Computed values

Within HSE, Ga on N's site in wurtzite GaN (P63mc) (charge +1, spin 3/2, about C3v symmetry, nucleus: Ga with 3 N at 1.92 Å and 1 Ga at 2.33 Å, 2.33 Å from the atom with the most spin, mean of 3 alike) is found to have an e²qQ/h for ⁶⁹Ga of 32.7 MHz, a η of 0.01, a Voronoi atomic spin population ρ of 0.209 electrons, a s contribution to the site's PAW-sphere spin magnetisation of 0.021 electrons, a p contribution to the site's PAW-sphere spin magnetisation of 0.105 electrons and a d contribution to the site's PAW-sphere spin magnetisation of 0.026 electrons.